Calculated properties

Within transition-state theory on r2SCAN+rVV10, the etch step (*O)2Si(CH3)2 + H2O(g) → (*O)2Si(CH3)(OH) + CH4(g) (H2O replacing CH3) on amorphous SiO$_{2}$ with a surface Si-CH$_{3}$ density of 4.1 nm⁻² (at the Si atom initially bonded to two O (1.64, 1.65 Å) and two C (1.84, 1.85 Å), 1.85 Å bond cleaved, 1.45 nm² surface cell) (remark: this method missed its lab check on barriers; may include the release of crowding strain; one patch of a glass that a learned potential made; one site of one small amorphous model) is found to have a log10(k/s⁻¹) for barrier crossing from the adsorbed state at 25 °C of -25.0 and a log10(k/s⁻¹) for barrier crossing from the adsorbed state at 250 °C of -9.5.
polar orthorhombic (Pca21) HfO$_{2}$ with Sc on 3.12% of the cation sites and H on 1.56% of the anion sites (cell relaxed to zero stress, single Hf$_{31}$ScO$_{63}$H SQS, all units switched together via the tetragonal structure) was studied in r2SCAN+rVV10, where its volume per cation at the transition state equals 33.07 Å³ and its computed E$_{gap}$ (at the transition state) equals 5.01 eV.
Si on the C site neighboring vanadium substituting for Si in 4H-carborundum in P6$_{3}$mc, No. 186 (4H polytype, charge -1, spin 1, on the quasi-cubic site of C and the quasi-cubic site of Si, about C3v symmetry, nucleus: Si with 3 Si at 2.17 to 2.18 Å and 1 V at 2.28 Å, part of the defect, 2.28 Å from the atom with the most spin) was studied in DD-PBE0 on HSE06 geometries, where its ∫(ρ↑ − ρ↓) dV over the atom's Voronoi cell equals 0.009 electrons.
Within r2SCAN-D4//ωB97X-D3(BJ), the reaction of SiBr$_{3}$OH with H$_{2}$O to form SiBr$_{2}$(OH)$_{2}$ and HBr in the gas phase (remark: the same calculation in ωB97M-V missed its lab check on activation energies; part of the path wasn't followed, so the barrier may be higher) is found to have an enthalpy of the singlet transition state relative to the separated reactants at 298 K of 46.8 kJ/mol.
S diffusion along the coincidence interface of Rh(111) with Si-terminated 3C-SiC(111) (matched at 4:3 surface cells, rotated by 30°, SiC strained by 0.7% and 0.7%) was studied in PBEsol (remark: the same calculation in r2SCAN missed its lab check; an idealized interface), where its E$_{m}$ of the substitutional S–Rh vacancy pair along [$\bar{1}$01] equals 0.99 eV, its E$_{m}$ of the substitutional S–Rh vacancy pair along [1$\bar{2}$1] equals 0.99 eV, its energy barrier for S interstitial or interstitialcy migration along [$\bar{1}$01] equals 1.31 eV and its energy barrier for S interstitial or interstitialcy migration along [1$\bar{2}$1] equals 1.31 eV.
The $\mathrm{Si_{In}}$–$\mathrm{Vac_{In}}$ complex in InP (indium(III) phosphide) (charge -1, spin 1/2, about C1 symmetry, nucleus: In with 4 P at 2.54 to 2.57 Å, 2.55 Å from the atom with the most spin) was studied in DD-PBE0 on HSE06 geometries (remark: the isotropic part lacks core polarization), where its isotropic part of the ¹¹⁵In hyperfine interaction equals -85.0 MHz and its anisotropic ¹¹⁵In hyperfine interaction constant b (A∥ = a + 2b) equals 2.91 MHz.
gaseous Si(GeH3)(NMe2)3⁺ (doublet, cation of: tris(dimethylamino)(germyl)silane) was studied in ωB97X-D3(BJ), where its Hirshfeld charge of the silicon atom equals 0.43 e, its Hirshfeld charge on the germyl ligand equals 0.22 e, its Hirshfeld charge on each NMe2 ligand equals 0.12 e, its Hirshfeld spin population on the Si atom equals 0.10, its Hirshfeld spin population on the germyl ligand equals 0.40 and its spin population on each dimethylamido group from Hirshfeld partitioning equals 0.16.
An O atom (bonded to 3 Ga at 1.85 to 1.91 Å) in amorphous In-Ga-O with In:Ga = 1:2 (quenched sample no. 8, free of defects) was studied in r2SCAN with semicore states (remark: such values missed their lab check; a learned potential made the glass), where its ¹⁷O quadrupole coupling constant (C_Q) equals 6.10 MHz.
Within HISS, a $\mathrm{As_{Al}}$ center in sapphire (aluminium oxide) (spin magnetic moments of 0 and 1 μB in charge states +2 and +1, respectively) (remark: one charge is never the lowest (negative U); such values missed their lab check) is found to have an emission FWHM at 0 K for electron capture in charge state +2 of 1.02 eV and a PL FWHM (0 K, hole capture, initial charge +1) of 0.90 eV.
Within r²SCAN, substitutional Al on the Cd site at the Te-core 30° Shockley partial in cubic CdTe (cadmium(II) telluride) in F$\bar{4}$3m, No. 216 (b = 1/6⟨112⟩, ξ ∥ ⟨110⟩, slip plane (111), lowest-energy core configuration found, one defect every 18.5 Å along the line) (remark: this method missed its lab check in Si; includes the potential of a charged line, which depends on the cell) is found to have a defect–dislocation interaction energy at defect charge q = +1, with attraction counted as positive of 0.51 eV.
Within harmonic transition-state theory on rev-vdW-DF2, the reaction Al(CH3CH(CH2)CH3)(dmap)* → Al(CH3CH(CH2)CH3)* + dmap* on Al/Cu-terminated θ-CuAl2(101) (dmap: 1-dimethylamino-2-propoxide) (remark: this method missed its lab check on barriers) is found to have a decadic logarithm of the forward rate coefficient in s⁻¹ at 200 °C of 0.4, a decadic logarithm of the forward rate coefficient in s⁻¹ at 300 °C of 2.8, a decadic logarithm of the forward rate coefficient in s⁻¹ at 400 °C of 4.4 and a log10 of the reverse reaction rate per site in s⁻¹ at unit coverages and 300 °C of 5.7.
Within r2SCAN+rVV10, one H2 molecule in amorphous Y$_{2}$O$_{3}$ network (at one cell's bottleneck, in a ring of 3 Y and 3 O atoms, centred 1.81 Å from the nearest atom of the undisturbed glass, closest contact H to Y 2.10 Å, at the transition state) (remark: a learned potential made the glass; for the intact gas, which may also react with the glass) is found to have an ω$_{harm}$ of the guest (highest mode, fixed host) of 4030 cm-1, a 2nd highest guest harmonic frequency in the frozen-host approximation of 1290 cm-1, a 3rd highest harmonic frequency from the guest-only partial Hessian of 1060 cm-1, a 4th highest harmonic frequency of the guest (host atoms fixed) of 860 cm-1 and a 5th highest harmonic frequency of the guest (host atoms fixed) of 660 cm-1.
the gas-phase dissociative ionization e⁻ + LaCl2(OSiMe3) → LaCl(OSiMe3) + Cl⁺ + 2 e⁻ was studied in CCSD(T)//ωB97X-D3(BJ) (remark: not checked against measurements), where its thermochemical reaction threshold ΔE(0 K) equals 18.14 eV.
Within HSE06 on r2SCAN geometries, an In atom (neighbours O at 2.19, 2.21, 2.21, 2.22 and 2.23 Å; H at 1.78 Å; nearest metal In at 3.11 Å; 1.78 Å from the defect) at an O vacancy with one H 3.6 Å away (charge -1; as H on metal; the missing O was bonded to 3 In and 1 Ga; the metals nearest to the vacant site are Ga at 1.3 Å, In at 1.7 Å, In at 2.6 Å, In at 2.6 Å and In at 3.7 Å) in amorphous In-Ga-O with In:Ga = 3:1 (remark: such values missed their lab check, which had only other elements; a learned potential made the glass; metals trap two of the electrons, and in HSE06 such forms are almost never as stable as charge +1) is found to have a ¹¹⁵In quadrupolar coupling constant C_Q of -276 MHz and a quadrupole asymmetry parameter η of 0.35.
the Si(111) surface, reconstructed (2×2) with adatoms and rest atoms and initially bare, after adsorbing 3.9 HF per square nanometre (1.53 nm^2 surface supercell) was studied in r2SCAN+rVV10 (remark: a rebuilt layer, which a real surface needn't reach), where its mean Bader charge of added H bonded to 1 Si equals -0.65 e and its mean H-Si bond length for added H bonded to 1 Si equals 1.494 Å.
A $\mathrm{Ag_{Mo}}$ center in rhombohedral molybdenum(IV) sulfide was studied in r2SCAN+rVV10 with HSE06 band edges (remark: less sure for a partly filled d or f shell), where its acceptor ionization energy (-/0) equals 0.58 eV and its acceptor level (-/0) below E$_{c}$ equals 0.85 eV.
diffusion of the interstitial H along the coincidence interface of C54 TiSi2(001) with Ti-terminated TiN(111) (matched at 7:19 surface cells, rotated by 4.2°, TiN strained by -3.1% and -3.6%, with a the shortest axis and c the longest) was studied in PBEsol (remark: the same calculation in r2SCAN missed its lab check; an idealized interface; not relaxed in its magnetic state; the interface was relaxed in a higher electronic state), where its defect segregation energy with respect to bulk TiSi$_{2}$ (negative = bound) equals -1.02 eV.
An O atom (in Cl2MoO2; bonded to Mo) of reacted MoO2Cl2 (turned into Cl3MoO2 (with Cl from the slab, on Si)) on Si0.5Ge0.5(100)-(2×1), with one Cl on each dimer atom (coverage 0.82 per nm²) was studied in r2SCAN on r2SCAN+rVV10 geometries (remark: one random arrangement of the alloy; other products may be lower; less sure, as electrons probably drifted into a level that the hole pulls down), where its O Bader charge (core-hole state, incl. hole charge) equals -0.48 e and its extra electrons in the adsorbate's Bader volumes with the core hole relative to the ground state (overestimate of charge transfer) equals 0.54.
Co$_{35}$Ti$_{65}$ with an amorphous structure (melt-quenched, collinear ferromagnetic initialisation) was studied in PBEsol (remark: a learned potential made the glass), where its shortest Co–Co distance equals 2.27 Å, its min. Co-to-Ti NN distance equals 2.19 Å and its shortest Ti–Ti distance equals 2.49 Å.
Within PBEsol on rescaled r2SCAN geometries, one S atom captured by the Mo monovacancy in orthorhombic Mo$_{2}$C (molybdenum hemicarbide) in Pbcn, No. 60 (S at Mo vacancy, 4 Mo and 2 C neighbours, host C displaced off lattice sites, vacancy formation included, S$_{2}$ gas and elemental Mo references) (remark: not checked against measurements) is found to have a dissolution energy neglecting zero-point vibrations of 1.84 eV and an impurity solution energy after r2SCAN zero-point correction of 1.87 eV.
Within ωB97M-V/SMD//B3LYP-D4, NH$_{3}$-promoted Si–N hydrolysis of the silicon nitride model cluster Si(OH)$_{2}$F-NHSiH$_{3}$ in water (3 added explicit waters, c(etchant) = 1 mol/L, along the associative path) (remark: this method missed its lab check; ωB97M-V's Si-N barriers are far below those from measured etch rates) is found to have a ΔE‡_elec(gas) contribution to ΔG‡ (25 °C) of -61.9 kJ/mol, a solvation contribution to the Gibbs free energy of activation (implicit solvent, 25 °C) of 31.2 kJ/mol, a zero-point energy contribution to the Gibbs free energy of activation at 25 °C of 12.5 kJ/mol, a finite-temperature enthalpy correction to the Gibbs free energy barrier (without ZPVE) at 25 °C of -2.1 kJ/mol and a ΔG‡ − ΔH‡ at 25 °C (entropic term, −TΔS‡) of 56.7 kJ/mol.
Within ωB97M-V/C-PCM//B3LYP-D4, the Ge-F cleavage step Ge(OH)$_{3}$-F + HF + H$_{3}$O⁺ in water (associative mechanism, 3 additional explicit waters, preformed etchant complex at 1 mol/L) (remark: this method missed its lab check) is found to have a relative Gibbs energy of the pre-reactive complex (25 °C, separated reactants as zero) of 33.0 kJ/mol, a Gibbs free energy of the first transition state (Ge-F bond formation and H transfer) relative to the separated reactants at 25 °C of 37.0 kJ/mol, a ΔG(separated reactants → intermediate adduct) at 25 °C of 19.9 kJ/mol, a relative Gibbs energy of TS2 (Ge-F cleavage and H transfer, 25 °C, separated reactants = 0) of 34.3 kJ/mol and a Gibbs energy ΔG of the post-reactive complex relative to the reactants at infinite separation (25 °C) of 34.7 kJ/mol.
Within HSE06, the $\mathrm{Be_{Al}}$–$\mathrm{Y_{Al}}$ complex in AlN (aluminium nitride) (charge 0, spin 1/2, about C1 symmetry, nucleus: Al with 4 N at 1.85 to 1.92 Å, 1.92 Å from the atom with the most spin) (remark: the isotropic part lacks core polarization) is found to have a principal ²⁷Al hyperfine coupling of smallest magnitude of -22.2 MHz, a ²⁷Al principal hyperfine constant A$_{ii}$ (middle in magnitude) of -23.7 MHz and a principal ²⁷Al hyperfine coupling of largest magnitude of -24.2 MHz.
The etch step (*Ge)GeHCl2 → *GeH + GeCl2(g) (GeCl2 leaving) on hydrogen-terminated germanium (111) with one Ge-H bond per top-layer atom (supercell cross-section 1.25 nm²) was studied in r2SCAN+rVV10 (remark: this method missed its lab check on barriers), where its activation energy equals 1.63 eV.